Simulation summary

formula; symmetry; case; method; result
Li7UO6; #146; at 300 K; r2SCAN+U; "cutoff frequency for 50% of the phonon heat transport 58 cm-1; cutoff frequency for 90% of the phonon heat transport 105 cm-1"
Ta2Co2AlSb; #122; p-type carriers; HSE06 with spin–orbit coupling; "Seebeck coefficient (1e+18 cm⁻³ doping, 900 K) 733 μV K⁻¹; Seebeck coefficient (1e+19 cm⁻³ doping, 900 K) 561 μV K⁻¹; Seebeck coefficient (1e+20 cm⁻³ doping, 900 K) 366 μV K⁻¹; Seebeck coefficient (1e+21 cm⁻³ doping, 900 K) 191 μV K⁻¹"
stillwellite-type BaBPO5; -; -; DFT-r2SCAN; "vib. free energy (50 K) 98 meV atom⁻¹; vib. free energy (100 K) 96 meV atom⁻¹; vib. free energy (200 K) 88 meV atom⁻¹; vib. free energy (298 K) 74 meV atom⁻¹; vib. free energy (600 K) 1 meV atom⁻¹; vib. free energy (1000 K) -145 meV atom⁻¹"
C6H6CuN2O4; #15; -; r2SCAN+rVV10; "root-mean-square displacement of hydrogen atoms along a at 298 K 0.221 Å; rms displacement of H along the b axis at 298 K 0.179 Å; rms displacement of H along c at 298 K 0.242 Å"